DFT results

Q: What does HSE06 ΔSCF on r2SCAN geometries give for an In atom (with a share of the trapped electrons; neighbours O at 2.05, 2.19, 2.25 and 2.27 Å; nearest metal Zn at 2.93 Å; 1.76 Å from the defect) at an O vacancy (charge 0; the missing O was bonded to 2 In and 1 Zn; nearest metals Zn at 1.7 Å, In at 1.8 Å, In at 2.3 Å, Ga at 3.2 Å and Ga at 3.2 Å) in amorphous phase of InGaZnO4 (270 K/ps quench) (remark: not checked against measurements; a learned potential made the glass)?
A: The core-level In 3d binding-energy shift (relative to its element's mean in the defect-free film) is -0.88 eV.